{"formula": "H2O adsorbed on Si-terminated CoSi2(111) precovered with 10.8 O per nm²", "case": "A = 1.12 nm²", "xc": "rev-vdW-DF2", "remark": "the surface itself rearranges; the layer rearranges into a lower form than its reference; the layer has a lower arrangement that the search missed; may include a further rebuilding of the surface", "shortest bond from adsorbate O to surface Si [Å]": 1.89, "O-H bond length within the adsorbate [Å]": 0.98}